Computed values

Mg5RhPt6 (space group Immm)
functional: r²SCAN
principal component of the electric field gradient at the rhodium site: 1.29 ×10²¹ V/m²
η$_Q$(Rh): 0.70

triclinic K$_2$HgIn$_2$I$_6$ (space group P$\bar{1}$)
functional: r²SCAN+rVV10
principal component of the electric field gradient at the mercury site: -74.3 ×10²¹ V/m²
η$_Q$(Hg): 0.38

tetragonal MnNi$_2$Pt$_9$ (space group P4/mmm)
functional: r²SCAN
plasma energy: 5.30 eV
root-mean-square Fermi velocity: 4.13 ×10⁵ m/s
electrical resistivity times electron MFP: 8.21 ×10⁻¹⁶ Ω m²
minimum plasma frequency: 4.63 eV
plasma frequency along the direction where it is highest: 5.61 eV
resistivity–mean free path product along the best axis: 7.35 ×10⁻¹⁶ Ω m²

rhombohedral SrCrF$_6$ (space group R$\bar{3}$)
functional: r²SCAN+U
principal component of the electric field gradient at the strontium site: -0.01 ×10²¹ V/m²
η$_Q$(Sr): 0.00
magnitude of the Sr quadrupole coupling constant: 0.075 MHz
highest Sr NQR frequency: 0.013 MHz

tetragonal tantalum(IV) oxide (TaO$_2$) (space group I4$_1$/a)
functional: HSE06 + SOC
thermopower of the undoped material at 600 K assuming DOS-proportional scattering: -851 uV/K

CrVMoO7 (space group P-1), at 600 K
functional: r²SCAN+U
frequency ω at which the normalized cumulative κ$_L$ of 100 nm grains reaches 50%: 95 cm^-1

orthorhombic Ba$_4$InIrO$_8$ (space group Cmmm)
functional: r²SCAN
principal component of the electric field gradient at the iridium site: 25.4 ×10²¹ V/m²
η$_Q$(Ir): 0.01

orthorhombic Y$_2$RhAu (space group Amm2)
functional: r²SCAN
principal component of the electric field gradient at the gold site: -18.3 ×10²¹ V/m²
η$_Q$(Au): 0.65
magnitude of the Au quadrupole coupling constant: 242 MHz
highest Au NQR frequency: 129 MHz

rhombohedral Ir$_2$Ge$_3$ (space group R$\bar{3}$c)
functional: r²SCAN
principal component of the electric field gradient at the iridium site: -24.1 ×10²¹ V/m²
η$_Q$(Ir): 0.00
magnitude of the Ir quadrupole coupling constant: 476 MHz
highest Ir NQR frequency: 238 MHz

monoclinic Ba$_8$RhAu$_2$ (space group C2/m)
functional: r²SCAN+rVV10
N(E$_F$): 0.74 per eV per atom
Sommerfeld parameter γ from the bare DOS at E$_F$: 19.2 mJ/(mol K²)

Zr-Fe-Pt compound ZrFePt2 (space group P4/mmm)
functional: r²SCAN
principal component of the electric field gradient at the platinum site: -4.99 ×10²¹ V/m²
η$_Q$(Pt): 0.93

perovskite calcium hafnium sulfide, valence-band holes
functional: r²SCAN + SOC
(S²σ/τ)_max at T = 600 K: 24 ×10¹⁰ W/(m K² s)
(S²σ/τ)_max at T = 900 K: 38 ×10¹⁰ W/(m K² s)

Os/InAlAs$_2$(001) stack
functional: r²SCAN with HSE06 band edges
remark: this method failed a lab check: a barrier's change between two contacts on one III–V crystal; this method failed a lab check: a barrier's change between two nitrides or other such compounds on Si or Ge
n-type SBH: 0.61 eV
p-type SBH: 0.75 eV

Zr2FeP (space group Amm2)
functional: r²SCAN + SOC
magneto-crystalline anisotropy energy density K$_{MCA}$: 0.041 MJ/m³
magnetic anisotropy energy (MAE): 0.017 meV per magnetic atom

trigonal BiNiUO$_6$ (space group P$\bar{3}$)
functional: r²SCAN+U shifted to the HSE06 gap
589 nm absorption coefficient due to k-conserving transitions: 8.2 per μm

SrVTeO6 (space group P312)
functional: r²SCAN
u$_{rms}$,∥c(Sr, 298 K): 0.078 angstrom
root mean square atomic displacement (Sr, ⊥ c, 298 K): 0.098 angstrom
u$_{rms}$,∥c(V, 298 K): 0.087 angstrom
root mean square atomic displacement (V, ⊥ c, 298 K): 0.072 angstrom
u$_{rms}$,∥c(Te, 298 K): 0.084 angstrom
root mean square atomic displacement (Te, ⊥ c, 298 K): 0.064 angstrom

TiCrSi (space group Pnma)
functional: r²SCAN
remark: The state that began with all its spins parallel has lost its moments, and lies 31 meV per spin above this order in r2SCAN, which is far less than parallel spins do in the model. So its spins don't follow the model, and none of these values can be relied on
slowest magnon speed: 160 km/s

tetragonal AgBiMo$_2$O$_8$ (space group I$\bar{4}$)
functional: r²SCAN
Ag root mean square displacement (1D RMSD) at 0 K: 0.045 angstrom
Bi root mean square displacement (1D RMSD) at 0 K: 0.036 angstrom
Mo root mean square displacement (1D RMSD) at 0 K: 0.037 angstrom
O root mean square displacement (1D RMSD) at 0 K: 0.064 angstrom

rhombohedral BaScF$_6$ (space group R$\bar{3}$m)
functional: r²SCAN
spin wave stiffness D: 312 meV Å²
exchange stiffness A: 1.0 pJ/m

Ti3Co2Ir (space group P4/mmm)
functional: r²SCAN
principal component of the electric field gradient at the iridium site: -12.0 ×10²¹ V/m²
η$_Q$(Ir): 0.00

tetragonal EuAu$_2$Si$_2$ (space group I4/mmm)
functional: r²SCAN
magnitude of the Au quadrupole coupling constant: 115 MHz
highest Au NQR frequency: 57.4 MHz
principal component of the electric field gradient at the silicon site: 0.10 ×10²¹ V/m²
η$_Q$(Si): 0.23

Sr2CoNbO6 (space group Fm-3m), at 600 K
functional: r²SCAN+U
lattice heat conductivity: 3.9 W/mK
k$_L$ (no isotope scattering): 3.9 W/mK
lattice thermal conductivity κ$_L$ for 100 nm grains: 3.7 W/mK
thermal diffusivity of the lattice: 1.2 mm²/s
heat-capacity-weighted anharmonic phonon linewidth as a percentage of frequency: 4.6
cubic-to-harmonic force ratio in percent at classical thermal displacements: 19

tetragonal CaY$_2$Co (space group P4/mmm)
functional: r²SCAN + SOC
orbital moment per Y atom (M ∥ c): -0.007 Bohr magnetons
orbital moment per Y atom (M ∥ a): -0.007 Bohr magnetons

monoclinic SrMgP$_3$O$_2$N$_5$ (space group P2$_1$/c), manganese substituting for magnesium (Mn$_{Mg}$), in the growth that favours it most
functional: r²SCAN with HSE06 band edges
energy of defect formation with the Fermi level at the gap centre: 0.94 eV

tetragonal Al$_2$TeSe$_2$ (space group I4$_1$md)
functional: r²SCAN
Kurtz–Perry effective second-harmonic generation coefficient d$_{KP}$: 1.82 pm/V
max. d$_{SHG}$ (all polarizations parallel): 4.41 pm/V
Miller's rule coefficient Δ: 0.020 pm/V

BaMgSi (space group Pnma)
functional: HSE06 + SOC
intrinsic S$_{bb}$(300 K): 14 uV/K

triclinic ZnTaO$_3$F (space group P$\bar{1}$), oxygen vacancy (V$_{O}$), site 2i at 0.24 0.31 0.5
functional: DD-RSH-CAM
remark: further charges may be stable
(-/2-) CTL below the CBM: 0.68 eV

monoclinic lanthanum orthovanadate, oxygen vacancy (Vac$_{O}$), site 4e at 0.39 0.22 0.12, in the growth that favours it most
functional: r²SCAN with HSE06 band edges
remark: further charges may be stable
energy of formation for net charge 0 with the electron chemical potential at the VBM: 1.56 eV

trigonal NaAgIrCl$_6$ (space group P$\bar{3}$1c)
functional: r²SCAN
size of the spin moment per iridium atom with spin-orbit interaction included: 0.10 Bohr magnetons
total spin magnetic moment with spin-orbit coupling: 0.25 μB per formula unit

orthorhombic PbBi$_2$S$_4$(001)/tetragonal PbTiO$_3$(100) interface
functional: r²SCAN+rVV10 with HSE06 band edges
conduction band offset (PbBi$_2$S$_4$ relative to PbTiO$_3$): -1.33 eV

Al$_{0.5625}$Ga$_{0.4375}$P$_{0.25}$Sb$_{0.75}$/In$_{0.0625}$Al$_{0.9375}$As$_{0.9375}$Sb$_{0.0625}$ heterostructure, pseudomorphic on InP(110)
functional: HSE06 + SOC
remark: the electron barrier from the first layer into the second and hole barrier from the first layer into the second missed their lab checks
conduction band offset (In$_{0.0625}$Al$_{0.9375}$As$_{0.9375}$Sb$_{0.0625}$ relative to Al$_{0.5625}$Ga$_{0.4375}$P$_{0.25}$Sb$_{0.75}$): -0.132 eV

monoclinic AuZnSb$_2$ (space group Cm)
functional: r²SCAN
principal component of the electric field gradient at the gold site: -21.7 ×10²¹ V/m²
η$_Q$(Au): 0.01
magnitude of the Au quadrupole coupling constant: 287 MHz
highest Au NQR frequency: 144 MHz